Calculated properties

r2SCAN on HSE06 geometries predicts that zinc at a substitutional site next to a nickel interstitial in silicon (Si) (charge -1, spin 1/2, about Cs symmetry, nucleus: Si with 4 Si at 2.33 to 2.36 Å, 4.52 Å from the atom with the most spin, mean of 2 alike) (remark: the isotropic part lacks core polarization) has an isotropic ²⁹Si hyperfine coupling a of -28.1 MHz and an axial ²⁹Si hyperfine coupling b (A∥ = a + 2b) of -3.79 MHz. DD-PBE0 on HSE06 geometries gives a manganese interstitial in zincblende SiGe (No. 216) (an ordered alloy, charge +1, spin 2, about C3v symmetry, nucleus: Si with 4 Ge at 2.39 to 2.40 Å, 4.61 Å from the atom with the most spin, mean of 6 alike) (remark: the isotropic part lacks core polarization) an isotropic ²⁹Si hyperfine coupling a of -2.72 MHz and an axial ²⁹Si hyperfine coupling b (A∥ = a + 2b) of -0.30 MHz. HSE06 hybrid DFT gives a manganese atom occupying a hafnium lattice site in zircon-type hafnium silicate (charge +2, spin 5/2, about Cs symmetry, nucleus: Si with 4 O at 1.60 to 1.64 Å, 3.51 Å from the atom with the most spin) (remark: the isotropic part lacks core polarization) an isotropic ²⁹Si hyperfine coupling a of 9.37 MHz and an axial ²⁹Si hyperfine coupling b (A∥ = a + 2b) of 0.35 MHz. HSE06 hybrid DFT gives Au on Si's site in 4H-SiC (P63mc) (4H polytype, charge -2, spin 1/2, on the hexagonal site of Si, about Cs symmetry, nucleus: Si with 4 C at 1.82 to 1.90 Å, 3.1 Å from the atom with the most spin, mean of 4 alike) (remark: the isotropic part lacks core polarization) an isotropic ²⁹Si hyperfine coupling a of 12.1 MHz and an axial ²⁹Si hyperfine coupling b (A∥ = a + 2b) of -0.28 MHz. HSE06 hybrid DFT gives Zr on Si's site next to Zr on Si's site in α-quartz SiO2 (P3221) (charge -1, spin 1/2, about C1 symmetry, nucleus: Si with 4 O at 1.58 to 1.63 Å, 5.15 Å from the atom with the most spin) (remark: a lower, rearranged state exists; the isotropic part lacks core polarization) an isotropic ²⁹Si hyperfine coupling a of -9.63 MHz and an axial ²⁹Si hyperfine coupling b (A∥ = a + 2b) of -0.78 MHz. r2SCAN on HSE06 geometries gives interstitial H next to interstitial H in ZrSiO4 (I41/amd) (charge -1, spin 1/2, about C1 symmetry, nucleus: Si with 4 O at 1.61 to 1.64 Å, 3.69 Å from the atom with the most spin) (remark: this charge is never the stable one; the isotropic part lacks core polarization) an isotropic ²⁹Si hyperfine coupling a of -2.25 MHz and an axial ²⁹Si hyperfine coupling b (A∥ = a + 2b) of -0.59 MHz.